Simulation summary

[DD-RSH-CAM] zinc-blende BP [F-43m], interstitial Fe (remark: a lower state may be missing; less sure for a partly filled d or f shell; this method missed its lab check): (1+/0) charge transition level above the VBM = 1.14 eV, (1+/0) charge transition level below the CBM = 0.81 eV
[HSE06 + a hydrogenic model with r2SCAN's band mass] alpha-gallium(III) oxide [R-3c], Al_i defect (remark: a lower state may be missing; the host's gap may be too narrow; this method missed its lab check): (3+/2+) charge transition level above the VBM = 4.48 eV, (3+/2+) charge transition level below the CBM = 0.16 eV, (2+/1+) charge transition level above the VBM = 4.57 eV, (2+/1+) charge transition level below the CBM = 0.07 eV, (1+/0) charge transition level above the VBM = 4.62 eV, (1+/0) charge transition level below the CBM = 0.02 eV
[r²SCAN] InGaZnO4 [P2/m], Mg on Zn's site next to interstitial O, with its cations ordered, in its lowest form at each charge (remark: the pair may not be bound; not checked against measurements): (0/2-) charge transition level above the VBM = 1.62 eV, ∂(ε(0/-2) − E_VBM)/∂P = -11 meV/GPa, pressure derivative of the (0/-2) level depth below the conduction-band minimum = 31 meV/GPa
[PBEsol on r2SCAN geometries] interstitial Ba in OSG (SiCOH) (a quarter of bridging linkages CH2), average of the lowest-energy sites of the cells (remark: not checked against measurements; the glass is a bond-switching model): (2+/0) charge transition level above the VBM = 3.02 eV
[r²SCAN] low quartz (silicon dioxide), O_i defect, net spin moment: 1 μB for charge -1, 0 μB for charge -2, metastable defect configuration for charge -1 (remark: this method missed its lab check): (1-/2-) charge transition level above the VBM = 3.67 eV, (1-/2-) charge transition level below the CBM = 2.94 eV
[r2SCAN with HSE06 band edges] rutile TiO2 [P42/mnm], interstitial W (remark: a lower state may be missing; the guest may have taken a host atom's site; spin-orbit coupling matters here, and is left out; less sure for a partly filled d or f shell; an unsure finite-size correction; the host's gap is unsure): (6+/4+) charge transition level above the VBM = 2.66 eV, (6+/4+) charge transition level below the CBM = 0.72 eV
[r2SCAN with HSE06 band edges] monoclinic zirconium dioxide, Si_i defect (remark: a lower state may be missing; an unsure finite-size correction; the host's gap may be too narrow): (4+/2+) charge transition level above the VBM = 3.42 eV, (4+/2+) charge transition level below the CBM = 1.79 eV
[r2SCAN with HSE06 band edges] wurtzite beryllia, Ni_i defect (remark: a lower state may be missing; less sure for a partly filled d or f shell; the host's gap may be too narrow): (1+/0) charge transition level above the VBM = 5.00 eV, (1+/0) charge transition level below the CBM = 4.56 eV
[G0W0@r2SCAN + r2SCAN relaxation energies] 3C-SiC [F-43m], Sr on C's site (remark: not converged with the cell's size; an unsure finite-size correction; not checked against measurements): (3+/2+) charge transition level above the VBM = 1.03 eV
[r²SCAN] monoclinic HfO2 [P21/c], C on O's site next to Ti on Hf's site, in its lowest form at each charge (remark: its two charges lie on unlike sites or axes; not checked against measurements): (4+/2+) charge transition level above the VBM = 1.55 eV, ∂(ε(+4/+2) − E_VBM)/∂P = -21 meV/GPa, pressure derivative of the (+4/+2) level depth below the conduction-band minimum = 27 meV/GPa
[r2SCAN+rVV10] an adatom of Bi on free-standing monolayer 2H-WSe2 (remark: such values missed their lab check): (1+/0) charge transition level above the VBM = 0.07 eV, (1+/0) charge transition level below the CBM = 1.64 eV, position of the +1/0 defect transition level relative to E_vac = -5.28 eV
[r2SCAN with HSE06 band edges] ordered Sc0.125Al0.875N [Cm], Mo_Sc defect, alloy with an ordered atomic arrangement (remark: less sure for a partly filled d or f shell; an unsure finite-size correction; the host's gap may be too narrow): (3+/2+) charge transition level above the VBM = 1.52 eV, (3+/2+) charge transition level below the CBM = 3.83 eV
[DD-RSH-CAM + a hydrogenic model with r2SCAN's band mass] 2H-molybdenum disulphide, Al_i defect (remark: a lower state may be missing; this method missed its lab check): (1+/0) charge transition level above the VBM = 1.38 eV, (1+/0) charge transition level below the CBM = 0.09 eV
[rev-vdW-DF2] Re on Hf's site beside a vacancy of S in free-standing monolayer 1T-HfS2 (remark: such values missed their lab check): (2+/1+) charge transition level above the VBM = 0.21 eV, (2+/1+) charge transition level below the CBM = 1.01 eV, position of the +2/+1 defect transition level relative to E_vac = -6.31 eV, (1+/0) charge transition level above the VBM = 0.54 eV, (1+/0) charge transition level below the CBM = 0.68 eV, position of the +1/0 defect transition level relative to E_vac = -5.98 eV
[DD-r2SCAN] wurtzite aluminum nitride [P63mc], W_Al defect, most stable geometry for each charge state (remark: not checked against measurements): (3+/2+) charge transition level above the VBM = 1.99 eV, ∂(ε(+3/+2) − E_VBM)/∂P = -9 meV/GPa, pressure derivative of the (+3/+2) level depth below the conduction-band minimum = 53 meV/GPa
[r²SCAN] zinc blende gallium(III) arsenide [F-43m], P_Ga defect, net spin moment: 0 μB for charge +2, 1 μB for charge +1 (remark: this method missed its lab check): (2+/1+) charge transition level above the VBM = 0.43 eV, (2+/1+) charge transition level below the CBM = 0.53 eV
[r2SCAN+rVV10+SOC] Mo_Se substitution with a neighbouring V_Se on the far side of free-standing 1L 2H-MoSe2 (remark: such values missed their lab check): (1+/0) charge transition level above the VBM = 0.13 eV, (1+/0) charge transition level below the CBM = 1.33 eV, position of the +1/0 defect transition level relative to E_vac = -5.35 eV, (0/1-) charge transition level above the VBM = 1.26 eV, (0/1-) charge transition level below the CBM = 0.20 eV, position of the 0/-1 defect transition level relative to E_vac = -4.22 eV
[r2SCAN+rVV10 with HSE06 band edges] h-boron nitride, Mn_B defect (remark: less sure for a partly filled d or f shell; the host's gap may be too narrow; this method missed its lab check): (1+/0) charge transition level above the VBM = 2.20 eV, (1+/0) charge transition level below the CBM = 3.31 eV, (0/1-) charge transition level above the VBM = 3.54 eV, (0/1-) charge transition level below the CBM = 1.97 eV
[r2SCAN with HSE06 band edges + a polaron self-interaction correction] ordered Hf0.5Zr0.5O2 [P21], Mg_i defect, alloy with an ordered atomic arrangement (remark: a lower state may be missing; a charge may not be stable; the host's gap may be too narrow; the carriers probably lie mostly on the host's atoms): (2+/1+) charge transition level above the VBM = 4.59 eV, (2+/1+) charge transition level below the CBM = 1.11 eV
[HSE06] β-silicon nitride, Ir_i defect, net spin moment: 2 μB for charge +1, 1 μB for charge 0: (1+/0) charge transition level above the VBM = 3.12 eV, (1+/0) charge transition level below the CBM = 2.65 eV
[G0W0@r2SCAN + r2SCAN relaxation energies] hafnon (hafnium orthosilicate), B_O defect (remark: the host's gap may be too narrow; not converged with the cell's size; not checked against measurements): (3+/2+) charge transition level above the VBM = 4.18 eV, (2+/1+) charge transition level above the VBM = 4.22 eV, (2-/3-) charge transition level above the VBM = 6.15 eV
[r2SCAN with HSE06 band edges] ordered In0.125Al0.875N [Cm], Si_i defect, alloy with an ordered atomic arrangement (remark: a lower state may be missing; not converged with the cell's size; a charge may not be stable; the host's gap may be too narrow): (1-/2-) charge transition level above the VBM = 4.31 eV, (1-/2-) charge transition level below the CBM = 0.22 eV
[HSE06] cubic yttria, O_i defect, most stable geometry for each charge state (remark: not checked against measurements): (1+/0) charge transition level above the VBM = 0.80 eV, ∂(ε(+1/0) − E_VBM)/∂P = -8 meV/GPa, pressure derivative of the (+1/0) level depth below the conduction-band minimum = 37 meV/GPa
[HSE06] sinoite (disilicon dinitride oxide), P_Si defect (remark: the host's gap may be too narrow; this method missed its lab check): (1+/1-) charge transition level above the VBM = 4.68 eV, (1+/1-) charge transition level below the CBM = 1.91 eV